Computed values

* Y<sub>5</sub>Si<sub>3</sub>C (No. 193), (0001) slab: r²SCAN WF 2.47 eV
* Ti4TaN4 (I4/m): r²SCAN shear modulus 161 GPa, modulus of elasticity in tension 403 GPa
* LiSiB<sub>6</sub> (No. 64): r²SCAN net magnetic moment μ 0.00 μ_B/atom
* Zn<sub>4</sub>Sb<sub>5</sub>I (No. 82): r²SCAN+rVV10 formation energy per atom -0.12 eV atom⁻¹
* LaY(BO3)2 (R-3): r²SCAN crystallographic density D<sub>x</sub> 4.45 g/cm³, ΔE vs. competing phases 39 meV atom⁻¹, E<sub>coh</sub> per atom 7.04 eV atom⁻¹
* Ba<sub>2</sub>RhPdB<sub>2</sub>N<sub>2</sub> (No. 115): r²SCAN crystallographic density D<sub>x</sub> 6.87 g/cm³, E<sub>coh</sub> per atom 5.30 eV atom⁻¹, total density of states (TDOS) at E<sub>F</sub> 0.127 per eV per atom
* GeOsSe (No. 31), elements: metals: r²SCAN lowest energy change on exchanging the positions of two dissimilar atoms 4.70 eV
* Cs7MgTe5F23 (P-1): r²SCAN+rVV10 shear modulus 8 GPa, modulus of elasticity in tension 21 GPa
* TlNb<sub>3</sub>O<sub>8</sub> (No. 11): r²SCAN+rVV10 volume per atom 15.8 Å^3/atom
* Sn13O24(SO4)2 (Cmmm): HSE formation energy per atom -1.55 eV atom⁻¹
* 6H-rubidium magnesium chloride (No. 194): r²SCAN+rVV10 net magnetic moment μ 0.00 μ_B/atom
* Sc2Mo3O12 (P-421m): r²SCAN net magnetic moment μ 0.00 μ_B/atom
* LiPt8Cu15 (Fmmm), (113) surface: RPBE (remark: on the LiPt4Cu7 side of (113), O next to Cu, Li and Pt, H to Cu and Pt) RPBE energy of H<sub>2</sub>O fragments coadsorbed on neighboring sites -0.30 eV
* Ag2SnTeSe2 (Cmc21): r²SCAN+rVV10 shear modulus 11 GPa, modulus of elasticity in tension 30 GPa
* KTi3Mo10S26 (P63/m): r²SCAN formation energy per atom -1.07 eV atom⁻¹
* YIn<sub>2</sub>B<sub>3</sub>O<sub>9</sub> (No. 15): HSE theoretical E<sub>g</sub> 5.07 eV